Simulation summary

PtCo2CuAl4 [No. 139] by PBEsol+DMFT -> largest long-lived d-shell local moment in the paramagnetic state 0.413 Bohr magnetons, largest instantaneous d-shell moment m_inst 1.371 Bohr magnetons, quasi-particle mass in units of the bare band mass 1.639
ScCo6Ge4Si2 [P6/mmm], (10-11) surface, 11.2 Å film by DFT-r2SCAN -> work function 4.9 eV
HfPd2Ag [P4/mmm], Zr substituting for Hf, 1 in 8 by r²SCAN+SOC (remark: doubtful: it includes the strain energy of another functional's geometry) -> substitution energy E_sub 0.1 eV
tetragonal perovskite KNbO3, F_O (next to 2 Nb), 1/24 substitution by DFT-r2SCAN (remark: doubtful: the cells may differ in a second way, such as a distortion that only some of them made, so their differences needn't come from the stated change) -> lattice parameter along the a axis 4.033 Å, unit-cell edge length c 3.978 Å, mean dopant-site bond length (CN = 2) 2.231 Å